the silicon nitride wet-etch step in which two HF molecules cleave the Si-N bond of the model cluster SiF3-NHSiH3 in water (1 M pre-complexed etchant, +3 explicit H2O, associative route) was studied in LC-ωPBE-D3(BJ)/SMD//B3LYP-D4 (remark: this method missed its lab check), where its ΔG of the product complex vs. separated reactants (25 °C) equals -67.4 kJ/mol.
Within r2SCAN-D4/SMD//B3LYP-D4, Ga–O bond cleavage in Ga(OH)2(H2O)-OGa(OH)2(H2O) (a cluster model of Ga2O3) by aqueous NH2OH attacking through its O atom (3 additional explicit H₂O, etchant at 1 mol L⁻¹, path starting with binding of the new group at the metal center) (remark: this method missed its lab check; includes the metal's uptake of water; the metal may hold too few waters; forms with a further bridge, which can be much lower, were left out) is found to have a ΔG of the product complex vs. separated reactants (25 °C) of -7.7 kJ/mol.
the cleavage of the Al–Sb bond by HBr in water for the Al(OH)2(H2O)-SbH2 cluster model of AlSb (3 more waters included explicitly, 1 mol dm⁻³ etchant with its components already associated, metal first takes up the new ligand) was studied in LC-ωPBE-D3(BJ)/SMD//B3LYP-D4 (remark: this method missed its lab check; includes the metal's uptake of water; the metal may hold too few waters), where its ΔG of the product complex vs. separated reactants (25 °C) equals -72.6 kJ/mol.
the oxidation of the Ge-Si bond in the SiGe cluster model Ge(SiH3)(OH)2-SiH3 by aqueous peracetic acid (microsolvated by 3 additional H2O, c(etchant) = 1 mol/L, oxidation in multiple steps) was studied in ωB97M-V/SMD//B3LYP-D4 (remark: this method missed its lab check), where its ΔG of the product complex vs. separated reactants (25 °C) equals -445.0 kJ/mol.
the cleavage of the W–O bond by H2SO4 in water for the WO2(OH)-OWO2OH cluster model of WO3 (3 more waters included explicitly, 1 mol dm⁻³ etchant with its components already associated, metal first takes up the new ligand) was studied in r2SCAN-D4/SMD//B3LYP-D4 (remark: this method missed its lab check; includes the metal's uptake of water; the metal may hold too few waters; forms with a further bridge, which can be much lower, were left out), where its ΔG of the product complex vs. separated reactants (25 °C) equals -0.7 kJ/mol.
Within LC-ωPBE-D3(BJ)/SMD//B3LYP-D4, the aqueous In–As oxidation reaction between H2O2 and the In(OH)2(H2O)–AsH2 molecular cluster model of InAs (microsolvated by 3 additional H2O, c(etchant) = 1 mol/L, oxidation in multiple steps) (remark: this method missed its lab check; includes the metal's uptake of water; the metal may hold too few waters) is found to have a ΔG of the product complex vs. separated reactants (25 °C) of -282.0 kJ/mol.
the aqueous cleavage of the Si-Si bond of SiH(SiH3)2-SiH3 (a cluster model of silicon) by water (helped by ethylenediamine) (3 further explicit waters, etchant at 1 mol/L, associative path) was studied in r2SCAN-D4/SMD//B3LYP-D4 (remark: this method missed its lab check), where its ΔG of the product complex vs. separated reactants (25 °C) equals -30.3 kJ/mol.
Within ωB97M-V/C-PCM//B3LYP-D4, Ge–Ge bond scission by HF2⁻ in water for the germanium model cluster GeHF2–GeH3 (1 M etchant, 3 more waters treated explicitly, associative channel) (remark: this method missed its lab check) is found to have a ΔG of the product complex vs. separated reactants (25 °C) of -16.1 kJ/mol.
Within r2SCAN-D4/SMD//B3LYP-D4, Si-Si oxidation in the SiH2(OH)-SiH3 silicon cluster model by H2O2(aq) (microsolvated by 3 additional H2O, c(etchant) = 1 mol/L, oxidation in multiple steps) (remark: this method missed its lab check) is found to have a ΔG of the product complex vs. separated reactants (25 °C) of -513.1 kJ/mol.
the cleavage of the Nb–O bond by H3PO4 in water for the NbO(OH)2-ONbO(OH)2 cluster model of Nb2O5 (3 additional explicit H₂O, etchant at 1 mol L⁻¹, path starting with binding of the new group at the metal center) was studied in r2SCAN-D4/SMD//B3LYP-D4 (remark: this method missed its lab check; includes the metal's uptake of water; the metal may hold too few waters; forms with a further bridge, which can be much lower, were left out), where its ΔG of the product complex vs. separated reactants (25 °C) equals -13.7 kJ/mol.
Within ωB97M-V/SMD//B3LYP-D4, Si–F bond cleavage in Si(OH)F2-F via acid hydrolysis with H3O⁺ in water (1 M etchant, 3 more waters treated explicitly, associative channel) (remark: this method missed its lab check; probably too high, as the hydronium must stay beside the bond) is found to have a ΔG of the product complex vs. separated reactants (25 °C) of 60.2 kJ/mol.
Within ωB97M-V/C-PCM//B3LYP-D4, the aqueous cleavage of the Si-C bond of SiF3-CH2SiH3 (a cluster model of SiC or SiCO) by water (3 further explicit waters, in pure water, associative path) (remark: this method missed its lab check) is found to have a ΔG of the product complex vs. separated reactants (25 °C) of -35.9 kJ/mol.
H3PO4-induced splitting of Si(OSiH3)2(OH)-OSiH3 (SiO2 model cluster) at its Si–O bond with H3O⁺ as co-reactant under aqueous conditions (1 M pre-complexed etchant, +3 explicit H2O, associative route) was studied in PBE0-D3(BJ)/SMD//B3LYP-D4 (remark: this method missed its lab check), where its ΔG of the product complex vs. separated reactants (25 °C) equals 27.0 kJ/mol.
Within ωB97M-V/SMD//B3LYP-D4, the In-O bond-breaking reaction in wet etching of In silicate (cluster model [In(OH)3-OSi(OH)3]⁻) by aqueous HCl (3 more waters included explicitly, 1 mol dm⁻³ etchant with its components already associated, metal first takes up the new ligand) (remark: this method missed its lab check; includes the metal's uptake of water; the metal may hold too few waters; forms with a further bridge, which can be much lower, were left out) is found to have a ΔG of the product complex vs. separated reactants (25 °C) of -60.1 kJ/mol.
Within ωB97M-V/C-PCM//B3LYP-D4, H3PO4-assisted hydrolysis of the Si–N bond in the silicon nitride cluster model Si(NH2)2F-N(SiH3)2 in aqueous solution (1 M etchant, 3 more waters treated explicitly, associative channel) (remark: this method missed its lab check) is found to have a ΔG of the product complex vs. separated reactants (25 °C) of -63.7 kJ/mol.
the splitting of the Si–Si bond of the Si model cluster SiH3-SiH3 on reaction with the OH⁻ anion under aqueous conditions (1 M etchant, 3 more waters treated explicitly, associative channel) was studied in r2SCAN-D4/SMD//B3LYP-D4 (remark: this method missed its lab check), where its ΔG of the product complex vs. separated reactants (25 °C) equals -68.5 kJ/mol.